DFT results

optB88-vdW//rev-vdW-DF2 predicts that the reaction CH* → C* + H* on Ni/Si-terminated NiSi(111) precovered with 7.8 Si per nm² (1.16 nm² cell) (remark: not checked against measurements; the surface itself rearranges) has a reaction energy for separately adsorbed reactants and products of 0.47 eV.
ωB97M(2)//PBE0-D3(BJ) predicts that the gas-phase reaction GeH3(CF3) → GeH2(CF3) + H has a bond dissociation enthalpy at 298 K of 360.2 kJ mol⁻¹.
r²SCAN gives wurtzite GaN with Gd on 8.33% of the cation sites ((0001) film at +1% biaxial strain, one quasi-random Ga44Gd4N48 cell, single domain) (remark: not checked against measurements) an elastic stiffness constant C11 of 302 GPa, an elastic stiffness constant C12 of 118 GPa, an elastic stiffness constant C13 of 100 GPa, an elastic stiffness constant C33 of 317 GPa and an elastic stiffness constant C44 of 88 GPa.
rev-vdW-DF2//r²SCAN+rVV10 predicts that the reaction HfCl4 → HfCl3* + Cl* at a full inhibitor layer of pyridine (bound by pyridine → C5H4N* + ½ H2; 4.7 per nm²), less one molecule per cell, on bare Cu(111) (1.48 nm² cell) (remark: not checked against measurements; the inhibitors move aside, over an unknown barrier) has a ΔE_rxn (separated reactants → adsorbed products) of -0.34 eV.
r²SCAN gives yttrium-doped Hf0.5Zr0.5O2 in the polar Pca2_1 phase, Y on 12.5% of cation sites with compensating V_O on 3.12% of O sites ((111) film at -2% biaxial strain, one quasi-random Hf14Zr14Y4O62 cell, single domain, axis 1 the long one and 3 along the polarization as counted from fluorite) (remark: not checked against measurements) an e33 of -0.87 C m⁻², an e31 of -0.32 C m⁻², an e32 of -1.05 C m⁻², an e15 of 0.14 C m⁻² and an e24 of 0.72 C m⁻².
r²SCAN+rVV10 predicts that a 5-atom Ta cluster on monolayer h-BN (lowest heaped or upright form) has a smallest Ta-Ta separation within the cluster of 2.53 Å, a d_min to surface N of 2.27 Å, a Σq_Bader over the cluster atoms of 1.15 e, a net Hirshfeld spin moment of the cluster of 1.1 Bohr magnetons and an energy to detach the cluster from the support with its shape held frozen (positive if bound) of 2.64 eV.
transition-state theory on optB88-vdW//r²SCAN+rVV10 gives the reaction [C2H5O]* + HfCl4 → Cl* + [C2H5O]HfCl3 at a full inhibitor layer of ethanol (bound by EtOH → C2H5O* + ½ H2; 5.9 per nm²) on clean (110) facet of Mo (1.54 nm² cell, gas at 10 Pa) (remark: not checked against measurements; from a constrained structure, not a true saddle; the top may be a constrained point on the way into the layer; with estimated vibrations) an Ea(from adsorbed state, 250 °C) in the Arrhenius rate law of 1.06 eV, a common logarithm of the forward reaction rate coefficient (per second, from the adsorbed state) at 250 °C of 2.3, a log10 of the rate constant of the reverse reaction in s⁻¹ at 250 °C of -4.3 and a base-10 logarithm of the reactive sticking coefficient, 250 °C of -9.7.
r²SCAN gives a defect pair of a Ge substitutional on In and a Si substitutional on In (Ge_In–Si_In) in c-In2O3 (charge +2, on the In site with 6 O at 2.13 to 2.23 Å, atom: Si with 4 O at 1.66 to 1.70 Å, part of the defect) a Si Bader charge q (ground state) of 3.19 e.
optB86b-vdW on r²SCAN geometries gives vacancy-mediated migration of Sn in Ta2N [P-31m, #162] (on Ta's site, paired with a vacancy of Ta, rich limits set by the pure elements or spontaneous vacancies, ignoring other compounds) (remark: the same calculation in r2SCAN missed its lab check; diffusion in real samples may be far faster) an activation energy of diffusion with equilibrium vacancies, Ta-rich of 5.93 eV and an activation energy of diffusion with equilibrium vacancies, N-rich of 4.39 eV.
r²SCAN-D4//ωB97X-D3(BJ) gives the gas-phase dissociative ionization e⁻ + BH3(py) → BH3 + pyridine⁺ + 2 e⁻ (py: pyridine) (remark: not checked against measurements) a thermochemical onset at 0 K of 10.30 eV.
r²SCAN-D4//PBE0-D3(BJ) predicts that the gas-phase reaction Mo(NEt2)5 → Mo(NEt2)4 + NEt2 (remark: not checked against measurements) has a bond dissociation enthalpy at 298 K of 106.0 kJ mol⁻¹.
rev-vdW-DF2 gives AlH(CH3)2Cl(ads) on Al-terminated CuAl2(001), θ phase (remark: an adsorbate has partly split) a nearest-neighbour distance from adsorbate Al to surface Al of 2.81 Å, a shortest Cl–Al bond length between adsorbate and surface of 2.23 Å, a shortest H–Al bond length between adsorbate and surface of 1.68 Å, an aluminum–carbon bond length in the adsorbate of 1.99 Å, an aluminum–chlorine bond length in the adsorbate of 2.84 Å and an aluminum–hydrogen bond length in the adsorbate of 1.83 Å.
LDA predicts that an antiparallel bilayer of MoSi2N4 in AbBcBbA BaAcAaB stacking (sites lettered from the bottom, anions in capitals) (remark: not checked against measurements) has an interlayer spacing d (between the facing atomic planes) of 2.854 Å, a frequency of the shearing vibration between rigid layers of 25.0 cm^-1 and a layer-breathing mode (LBM) frequency for rigid layers of 31.6 cm^-1.
PBE0-D3(BJ)//ωB97X-D3(BJ) predicts that the gas-phase dissociative electron attachment e⁻ + InMe2(NSi2H6) → InMe2⁻ + NSi2H6 (remark: not checked against measurements) has a thermochemical onset at 0 K of 2.40 eV.
r²SCAN+rVV10 predicts that wurtzite ZnO co-doped with Li (8.33% of cation sites) and Al (8.33% of cation sites) (stress-free, one quasi-random Zn40Li4Al4O48 cell) has an ECN(O) of 3.8 and a mean bond length around O of 1.936 Å.
DD-RSH-CAM predicts that a Fe substitutional on In (Fe_In) in zincblende InSb [F-43m, #216] (remark: a further charge may be stable; this method missed its lab check) has an upper limit of the stable charge-state range of 0.00 e and a lowest stable charge state of -1 e.
B2GP-PLYP-D3(BJ)//ωB97X-D3(BJ) predicts that the gas-phase dissociation AsOF → AsF + O (remark: not checked against measurements) has a BDE(0 K) of 5.51 eV.
r²SCAN with HSE06 band edges predicts that Rh on Ga's site in CuAu-ordered GaAlAs2 [P-4m2] (an ordered alloy) (remark: a charge may not be stable) has an upper limit of the stable charge-state range of 2 e and a lowest stable charge state of -2 e.
r²SCAN gives a regular indium–oxygen bond near the interface of amorphous SiO2 deposited on amorphous InGaZnO4 (model 2) (0.4 Å into the amorphous SiO2 from interface 1, total charge 0, reaction: In-O + HF → In-F + H-O) (remark: one path at one site in one model; the bonds that change differ from those named; not checked against measurements) a ΔE‡ (forward) of 1.23 eV.
PBEsol ΔSCF on r²SCAN+rVV10 geometries predicts that a Si atom (in C3H9Si; bonded to 3 C, and to O of the surface) of reacted SiMe3Cl (split into C3H9Si (on O) and Cl (on Hf)) on monoclinic HfO2(001) hydroxylated to 7.6 bridged OH groups/nm² (coverage 0.95 per nm²) (remark: not checked against measurements; other products may be lower) has a Si 2p3/2 binding energy shift relative to Si bonded to 3 C and one Cl in gas-phase SiMe3Cl of -1.07 eV.
LAK on r²SCAN geometries gives a Zn atom (bonded to 4 O; 2.33 Å from the defect) at interstitial H (charge +1; as a hydroxyl; nearest metals Zn at 2.3 Å, Ga at 2.4 Å, Ga at 2.8 Å, Zn at 3.0 Å and Zn at 3.1 Å) in amorphous oxide of Ga and Zn in the atomic ratio 1:2 (remark: such values missed their lab check; a learned potential made the glass; includes a lasting rearrangement of the glass) a zinc-67 quadrupolar coupling C_Q of 22.9 MHz.
r²SCAN+rVV10 gives an isolated slab with 3 metal-atom layers built from bulk ferroelectric Pca21 ZrO2 in the (100) orientation (polar axis c, bare) (remark: not checked against measurements; the film left that phase as it relaxed, and what it became depends on the search) a mean QTAIM charge of the cations in cation plane 1 from the surface (top and bottom averaged) of 2.60 e and a mean QTAIM charge of the cations in cation plane 2 from the surface (top and bottom averaged) of 2.66 e.
ωB97M(2)//PBE0-D3(BJ) predicts that the gas-phase reaction Mo(OEt)5 → MoH(OEt)4 + MeCHO (remark: not checked against measurements) has an enthalpy change of the reaction at 298 K of 177.5 kJ mol⁻¹.
HSE predicts that B on Si's site next to interstitial Fe in diamond cubic Si [Fd-3m] (in its lowest form at each charge) has a formation energy relative to the unstrained crystal at -1.5% hydrostatic volume strain, defect charge 0 of -113 meV, a formation energy relative to the unstrained crystal at +1.5% hydrostatic volume strain, defect charge 0 of 109 meV, a formation energy shift for q = 0 under -2% in-plane biaxial strain on (001), energetically preferred orientation of -189 meV, a formation energy shift for q = 0 under +2% in-plane biaxial strain on (001), energetically preferred orientation of 183 meV, a formation energy at -1% strain under [110] uniaxial stress relative to the unstrained crystal, charge state 0, energetically most favourable orientation of -50 meV and a formation energy at +1% strain under [110] uniaxial stress relative to the unstrained crystal, charge state 0, energetically most favourable orientation of 37 meV.
CCSD(T)//ωB97X-D3(BJ) predicts that the gas-phase dissociation WOS → WO + S (remark: not checked against measurements; some of this molecule's thresholds have a large triples correction; a ground state's spin is unsure) has a BDE(0 K) of 4.69 eV.
unimolecular rate theory on ωB97M(2)//PBE0-D3(BJ) predicts that gaseous SiI3N(CH3)2 (10 Pa in 100 Pa of N2) (remark: the same calculation in ωB97M-V missed its lab check on main-group rates) has a decadic logarithm of the maximum total rate coefficient for single-step unimolecular decomposition in s⁻¹ at 100 °C of -23.2, a decadic logarithm of the maximum total rate coefficient for single-step unimolecular decomposition in s⁻¹ at 200 °C of -14.6, a decadic logarithm of the maximum total rate coefficient for single-step unimolecular decomposition in s⁻¹ at 300 °C of -9.1, a decadic logarithm of the maximum total rate coefficient for single-step unimolecular decomposition in s⁻¹ at 400 °C of -5.1 and a lower-limit temperature for total one-step unimolecular decomposition at 0.01 s⁻¹ of 510 °C.
rev-vdW-DF2//r²SCAN+rVV10 gives the reaction Mo(cht)(CO)2* + H2 → Mo(cht)(CO)(H2)* + CO on amorphous Al2O3 with 7.2 OH per nm², carrying the product of Mo(cht)(CO)3 → Mo(cht)(CO)2* + CO (1.11 nm² cell) (remark: not checked against measurements; one patch of a glass that a learned potential made; the ligand could probably leave far faster unaided; the slab has a lower form) an Ea from the adsorbed state of 1.90 eV and a transition-state energy referenced to the reactants at infinite separation of 1.77 eV.
ωB97M-V/SMD//B3LYP-D4 gives the first intermediate in the cleavage of the Si–O bond of the SiO2 cluster model Si(OH)3-OSiH3 by HF in aqueous solution (4 further explicit waters, etchant at 1 mol/L, associative path; at this point: adduct) a WBI of the Si–O bond to the leaving group of 0.53, a charge of the central Si in Knizia's intrinsic atomic orbital scheme of 1.91 e, an IAO-derived partial atomic charge on the O being displaced of -1.02 e and a Wiberg index of the Si–F bond just formed of 0.48.
r²SCAN+rVV10 gives tetragonal (P42/nmc) Hf0.5Zr0.5O2 with Ga on 6.25% of the cation sites and compensating vacancies on 1.56% of the O sites (clamped to the polar phase's (001) plane at +1% biaxial strain, in its own lowest orientation, one quasi-random Hf15Zr15Ga2O63 cell) (remark: the tetragonal cell is distorted, and is tetragonal only on average; the atoms moved further after the cell was relaxed, which leaves some stress) a volume per cation of 33.86 Å^3 and a half the trace of the in-plane stress tensor (tensile positive) of 2.3 GPa.
PBE0-D3(BJ) gives gaseous GaMe3(PH3) a dipole moment of 2.98 D, a highest occupied molecular orbital (HOMO) energy of -6.99 eV, a theoretical ε_LUMO − ε_HOMO of 6.46 eV, a zero-point vibrational energy (ZPVE) of 349.3 kJ mol⁻¹, an absolute entropy at 298 K (standard state) of 435 J/(mol K) and a harmonic vibrational frequency of the most intense IR band of 741 cm^-1.
rev-vdW-DF2 on r²SCAN+rVV10 geometries predicts that the reaction Si-O + HCl → Si-Cl + H-O of one molecule with one Si-O bond in Si36O75H6 model of amorphous SiO2 with a 1:6 OH-to-Si ratio (at one 1.64 Å bond picked for a low transition state, with the attacked Si bonded to 4 O, and the leaving O to 2 Si at an angle of 125° to the bond) (remark: barely checked against measurements; the glass is a bond-switching model; probably about 0.2 eV too low, to judge by coupled cluster on molecules; the highest of 2 saddles; a higher saddle may lie on the way) has a ΔE‡ (relative to the separated gas molecule and glass) of 0.59 eV and a ΔE‡ relative to the molecule's lowest minimum beside the bond of 1.05 eV.
r²SCAN-D4/SMD//B3LYP-D4 predicts that Si–O bond cleavage in Si(OSiH3)(OH)2-OSiH3 (SiO2 cluster model) by two HF molecules in aqueous solution (3 further explicit waters, etchant at 1 mol/L, its parts already together, associative path) (remark: this method missed its lab check; in ωB97M-V/SMD it lies below a neighboring minimum, so is no barrier from that side) has a ΔG(separated reactants → TS2) at 25 °C (H transfer) of 34.7 kJ mol⁻¹.